gaseous MoF2Cl3, name: trichlorodifluoromolybdenum by G0W0@ωB97X-D3(BJ)//ωB97X-D3(BJ) (remark: not checked against measurements) -> electron binding energy of occupied level 13, numbered downward from the highest with degenerate levels taken together 16.5 eV, electron binding energy of occupied level 14, numbered downward from the highest with degenerate levels taken together 17.2 eV, electron binding energy of occupied level 15, numbered downward from the highest with degenerate levels taken together 17.6 eV, electron binding energy of occupied level 16, numbered downward from the highest with degenerate levels taken together 18.3 eV, electron binding energy of occupied level 17, numbered downward from the highest with degenerate levels taken together 25.1 eV, electron binding energy of occupied level 18, numbered downward from the highest with degenerate levels taken together 26.0 eV
Sb2Te3, recoiling Te atom, tetradymite structure, bonded to 6 Sb, 140-atom cell at 0 K, at r2SCAN+rVV10's lattice, kicked along [0.09 0.91 -1 -0.23], 41° from pointing at a bonded neighbour, on a line that passes 0.9 Å from the Te atom 4.3 Å ahead by r2SCAN molecular dynamics (remark: not checked against measurements) -> total formation energy of the relaxed defects left by a recoil of 17.2 eV 3.41 eV
Ta atom dissolved interstitially in amorphous TiSi, relaxed from the largest voids, mean over sites by PBEsol on r2SCAN geometries (remark: not checked against measurements; a learned potential made the glass) -> dissolution energy relative to bulk Ta -0.02 eV
4H-SiC, As$_{\mathrm{Si}}$-F$_{\mathrm{C}}$ pair, 4H polytype, charge 0, on the Si site with 4 C at 1.89 to 1.90 Å and the C site with 4 Si at 1.89 Å, atom: C with 3 Si at 1.86 to 1.90 Å and 1 As at 2.00 Å, 2.0 Å from the defect by DFT-r2SCAN -> C Bader charge q (ground state) -2.30 e, defect-induced change in the Bader charge on carbon 0.43 e
gas-phase dissociative ionization e⁻ + CrCpF → CrF⁺ + Cp + 2 e⁻ by CCSD(T)//ωB97X-D3(BJ) (remark: not checked against measurements) -> 0 K thermochemical limit for the reaction 11.43 eV
Au atom dissolved interstitially in amorphous Ta$_{36}$Si$_{14}$N$_{50}$, relaxed from the largest voids, mean over sites by RPBE on r2SCAN geometries (remark: the same calculation in r2SCAN missed its lab check; a learned potential made the glass; the glass settled further at some sites; other atoms move most in some hops; an estimate, as the glass settled further at some sites; single hops understate the barrier to diffusion) -> solution energy at the easiest hop's saddle against bulk Au 2.83 eV
monoclinic ZrO$_2$, Sc$_{\mathrm{Zr}}$-Vac$_{\mathrm{O}}$ pair, charge 0, spin 1/2, on the O site with 3 Zr at a mean 2.09 Å, about C1 symmetry, nucleus: Zr with 7 O at 2.06 to 2.27 Å, 3.4 Å from the atom with the most spin by r2SCAN on HSE06 geometries -> site spin magnetisation (Voronoi-cell integration) 0.008 electrons
the aqueous equilibrium [Pd(H2O)4]²⁺ + I⁻ ⇌ [PdI(H2O)3]⁺ + H2O by PBE0-D3(BJ)/SMD//B3LYP-D4 with no outer waters (remark: the same calculation in ωB97M-V/SMD missed its lab check; the method's mean absolute error on like measurements is 10.0 log units) -> log K for binding at 25 °C 16.3
short-circuited IrO$_2$(100)/Hf$_{0.5}$Zr$_{0.5}$O$_2$(001)/IrO$_2$(100) capacitor with a polar Pca2_1 film and O-terminated electrodes, 8 cation planes thick, ordered alloy, rutile IrO2 strained to fit the film, abrupt single-domain model, polarization counted from cubic fluorite, with 1/2 O added for each outermost cation at its top interface, polarized toward the top interface, reached by spontaneous reversal from the opposite polarity by PBEsol on r2SCAN+rVV10 geometries (remark: not checked against measurements; the reference film became distorted at an interface) -> shift of the top interface's electron barrier from the stoichiometric interface's (with the stoichiometric capacitor polarized the opposite way) -0.83 eV
reaction Si3H8* → SiH3SiH2SiH2* + H* on Si-terminated IrSi(011) (axes b < a < c) precovered with 2.5 CH2CHCH2 per nm², 1.57 nm² cell by r2SCAN+rVV10//rev-vdW-DF2 (remark: the same calculation in rev-vdW-DF2 missed its lab check on clean surfaces' barriers; the saddle has no imaginary mode on a rigid slab; the layer rearranges into a higher form than its reference, and a lower one may exist; any barrier to entering the layer is left out; the saddle is mainly another motion than the bond's breaking) -> apparent activation energy relative to the gas-phase reactant 0.21 eV
amorphous InGaZnO4 (cooled at 3 K/ps), random atom, defect-free by LAK ΔSCF on r2SCAN geometries (remark: not checked against measurements; a learned potential made the glass) -> mean O 1s core-level binding-energy shift over the 5 sites bonded to 2 In, 1 Ga and 1 Zn (relative to the O mean in the defect-free film) -0.12 eV, mean core-level binding-energy shift ΔE$_B$ of O 1s (3 sites bonded to 2 In and 2 Zn, zero at the O average of the defect-free film) -0.43 eV, mean core-level binding-energy shift ΔE$_B$ of O 1s (3 sites bonded to 3 In and 1 Zn, zero at the O average of the defect-free film) -0.21 eV
hydroxylated α-Al$_2$O$_3$ (0001) facet with bridge-bonded OH at a surface concentration of 15.3/nm², C atom (in a molecule with no bond to the surface; bonded to 2 C; one of 2 alike) of intact adsorbed 3-hexyne, coverage 0.73 per nm² by r2SCAN+rVV10 -> min. C-C bond distance 1.21 angstrom, d$_{max}$(C–C) 1.45 angstrom, height relative to the topmost heavy atom of the surface before adsorption 3.0 angstrom
α-cristobalite SiO2(101) with 4.9 single silanols per nm², reaction O-AlMeCl* + H2O2 → O-AlCl(OMe)* + H2O (oxidant's insertion; following O-H* + AlMe2Cl → O-AlMeCl* + CH4; the grafted Al is bonded to one O and one OH of the surface), 1.63 nm² cell by RPBE//r2SCAN+rVV10 (remark: not checked against measurements) -> E$_{ads}$ before reaction (negative = bound) -0.41 eV, net energy change from isolated reactants to isolated products -3.43 eV, overall reaction energy at the most favourable site found (isolated reactants → isolated products) -3.64 eV, reaction energy from isolated reactants to adsorbed products (before desorption) -3.66 eV, E$_{des}$ of the gas-phase product 0.23 eV
an extra Ni atom in hydrogenated amorphous silicon carbide (SiC:H) with 42% H, charge +1, Fermi level at mid-gap, mean over cells' lowest sites by DFT-r2SCAN (remark: not checked against measurements; the glass is a bond-switching model; the glass settled further in some cells) -> dissolution energy relative to bulk Ni 2.44 eV, dissolution energy with respect to a free Ni atom -2.15 eV
m-HfO$_2$, W$_{\mathrm{Hf}}$-H$_{\mathrm{i}}$ pair, net spin 2 μB at charge -1 and 1 μB at charge -2, in a metastable form at charge -1 by DFT-HSE06 (remark: such values missed their lab check) -> Franck–Condon shift d$_{FC}$ in charge state -1, from the geometry of charge state -2 1.62 eV, dimensionless Huang–Rhys coupling constant S for the defect relaxing in charge state -1 from its charge -2 geometry 67, effective mode energy in charge state -1, one-dimensional -1/-2 configuration coordinate 21 meV, Franck–Condon shift d$_{FC}$ in charge state -2, from the geometry of charge state -1 1.15 eV, dimensionless Huang–Rhys coupling constant S for the defect relaxing in charge state -2 from its charge -1 geometry 43, effective mode energy in charge state -2, one-dimensional -1/-2 configuration coordinate 22 meV
hydroxylated β-Ga$_2$O$_3$(010) with 5.8 terminal and 5.8 bridging OH/nm², reaction OH* + NH3 → NH2* + H2O (surface group's replacement), 1.37 nm² cell by RPBE//r2SCAN+rVV10 (remark: not checked against measurements; the barrier may be largely the molecule's release from another site) -> E$_a$ from the adsorbed state 0.99 eV, transition state energy with respect to the isolated reactants 0.57 eV, reverse barrier from the adsorbed products 0.40 eV, overall energy barrier including desorption (largest rise from any state to a later one) 0.99 eV